First-principles data

LiAgInTaTe4 in P222 by r²SCAN -> mean density of states in a window of roughly ±0.2 eV centred on EF 0.347 states/eV per atom
Ta2W3N5 in Amm2, +2% biaxial strain in the (001) plane by GGA-PBEsol -> mean density of states in a window of roughly ±0.2 eV centred on EF 0.422 states/eV per atom, strain-induced change in total energy 19.80 meV/atom, ⟨σ∥⟩ (tension positive) 14.85 GPa
Zr5Ta in P-62m by HSE -> mean density of states in a window of roughly ±0.2 eV centred on EF 0.965 states/eV per atom
LuGe in Cmcm by r²SCAN -> mean density of states in a window of roughly ±0.2 eV centred on EF 0.403 states/eV per atom, mean carrier speed at the Fermi energy 5.638 10⁵ m/s, Hill shear modulus 58.78 GPa, E_VRH 145.0 GPa, Poisson's ratio (Hill) 0.233, longitudinal sound speed in the polycrystalline material 4.149 km/s